Computed values

formula & symmetry & case & method & smallest nearest-neighbour separation between titanium atoms [Å] & minimum interatomic distance r$_{min}$ for Ti-Si pairs [Å] & smallest nearest-neighbour separation between silicon atoms [Å] \\
\hline
TiSi2 & Cmcm & randomly placed Si vacancies, 3.0 per 100 lattice sites, or 5% of the Si sites & PBEsol & 3.14 & 2.49 & 2.33 \\